DFT results

## a free-standing (-111) film of 6 cation layers cut from monoclinic (P21/c) Hf0.5Zr0.5O2, Hf and Zr in alternate planes, with 2 H2O taken up on each face, doped with 2 Gd for Hf and 1 O vacancy per 44 Å² cell, dopants in the outermost cation layer at the face with the higher vacuum level before doping
PBEsol on r2SCAN+rVV10 geometries results
remark: the same calculation in r2SCAN+rVV10 missed its lab check
segregation energy relative to the film center (negative if favorable): -0.867 eV per Gd

## a free-standing (001) film of 6 cation layers cut from monoclinic (P21/c) ZrO2, 2×1 cell, bare, doped with 2 Gd for Zr and 1 O vacancy per 54 Å² cell, dopants in the outermost cation layer
PBEsol on r2SCAN+rVV10 geometries results
remark: the same calculation in r2SCAN+rVV10 missed its lab check; includes the doped film's leaving its phase with the dopants in the middle
segregation energy relative to the film center (negative if favorable): -0.222 eV per Gd